First-principles data

According to PBE+D3(BJ), gold indium telluride (AuInTe₂) [R3m] has a DOS within ~0.4 eV of E_F of 0.217 states/eV per atom.
At the DFT (PBE) level, substitutional Si on the P site in rock-salt indium(III) phosphide [Fm-3m] (1 in 16) (remark: doubtful) shows a DOS within ~0.4 eV of E_F of 0.490 states/eV per atom.
At the r2SCAN meta-GGA level, Th₄As₃P [Im-3m] shows a DOS within ~0.4 eV of E_F of 0.688 states/eV per atom, a G_VRH of 36.79 GPa, a Young's modulus E in the Hill approximation of 98.66 GPa, an isotropic Poisson ratio (VRH) of 0.341, a polycrystalline longitudinal sound velocity of 3.850 km/s and a transverse acoustic velocity v_T in polycrystalline form of 1.891 km/s.
At the r2SCAN+rVV10 level, substitutional Ge on the Ga site in InGaAsSb [R3m] (1 in 7) shows a DOS within ~0.4 eV of E_F of 0.130 states/eV per atom.